HSE12s gives FrTe₂Y (No. 194) a computed bandgap energy of 2.0 eV.